Simulation summary

PBEsol+SOC gives InHg (P-6m2) a density of states within about 0.2 eV of the Fermi level of 0.427 states/eV per atom.
DFT-r2SCAN gives Heusler Co2FeGe (Fm-3m) (at 10 GPa) (remark: doubtful) a density of states within about 0.2 eV of the Fermi level of 0.163 states/eV per atom and a spin polarisation near the Fermi level of 80.24 %.
r2SCAN+rVV10 predicts that alpha-SnO (P4/nmm) has a density of states within about 0.2 eV of the Fermi level of 0.028 states/eV per atom.
PBE+D3(BJ) gives Ga2SeTe2 (R-3m) a density of states within about 0.2 eV of the Fermi level of 0.380 states/eV per atom.
DFT-PBE gives Bi2AlIn (P3m1) (remark: doubtful) a density of states within about 0.2 eV of the Fermi level of 0.044 states/eV per atom.
DFT (LDA) predicts that AuAg3In (R3m) (-1.5% biaxial strain in the (0001) plane) has a density of states within about 0.2 eV of the Fermi level of 0.266 states/eV per atom.
PBE+D3(BJ) gives TaMoTe4 (P-6m2) (at 3 GPa) a density of states within about 0.2 eV of the Fermi level of 0.580 states/eV per atom.
DFT-PBE predicts that ZnCa2Ge3H2 (Pm) has a density of states within about 0.2 eV of the Fermi level of 0.032 states/eV per atom.
PBEsol+D3(BJ) predicts that ZnSiP2 (R3m) has a density of states within about 0.2 eV of the Fermi level of 0.145 states/eV per atom.
DFT-PBEsol gives NbTiN2 (P4/mmm) (+1% uniaxial strain along [001]) a density of states within about 0.2 eV of the Fermi level of 0.436 states/eV per atom, a mean Fermi velocity of 8.350 10⁵ m/s, an energy relative to the unstrained cell of 1.830 meV/atom and a uniaxial stress, positive in tension of 6.553 GPa.
SCAN gives PtRu3 (Imm2) (+2.25% biaxial strain in the (001) plane, other dimensions held) a density of states within about 0.2 eV of the Fermi level of 1.121 states/eV per atom and a mean Fermi velocity of 3.824 10⁵ m/s.
DFT-PBE predicts that TbN (Fm-3m) (+1.6% uniaxial strain along [111], other dimensions held) (remark: doubtful) has a density of states within about 0.2 eV of the Fermi level of 1.024 states/eV per atom and a spin polarisation near the Fermi level of -93.54 %.